When the reaction RuO(EtCp)* → RuO* + (EtCp)* on Ru(0001) is calculated with harmonic transition-state theory on optB88-vdW//rev-vdW-DF2 (remark: the same calculation in rev-vdW-DF2 missed its lab check on barriers; DFT didn't follow the whole path), the log10 kf(200 °C) in s⁻¹ is -0.2, the log10 kf(300 °C) in s⁻¹ is 2.0, the log10 kf(400 °C) in s⁻¹ is 3.6 and the log₁₀(k_−1/s⁻¹), reverse step, per site with θ = 1 for each reacting adsorbate, T = 300 °C is 1.5.
When conversion of the ring species cyclo[C(CHCH2)CHCH(O)CHCHCH]* to cyclo[C(CCH2)CHCH(O)CHCHCH]* with release of H* onto Mo(111) is calculated with harmonic transition-state theory on optB88-vdW//rev-vdW-DF2 (remark: the same calculation in rev-vdW-DF2 missed its lab check on barriers), the log10 kf(200 °C) in s⁻¹ is 5.4, the log10 kf(300 °C) in s⁻¹ is 6.7, the log10 kf(400 °C) in s⁻¹ is 7.7 and the log₁₀(k_−1/s⁻¹), reverse step, per site with θ = 1 for each reacting adsorbate, T = 300 °C is 6.8.